With transition-state theory on rev-vdW-DF2//r2SCAN+rVV10 (no better than guessing on published processes), we obtain for the initial uptake of Mo(C6H6)2 with no inhibitor on Mo(110) (clean) vs. a-Ta2O5 (4.7 OH nm⁻²) (precursor at 10 Pa) (remark: this method missed its lab check on sticking probabilities; first steps on ideal surfaces, not a film's selectivity; one patch of a glass that a learned potential made; the slab has a lower form; this approach missed its lab check on selectivity; uptake on Mo(110) may be too high; uptake on Ta2O5 may be too low) a log10 of the uptake selectivity for Mo(110) over Ta2O5 (ratio of rates) at 150 °C of 8.1.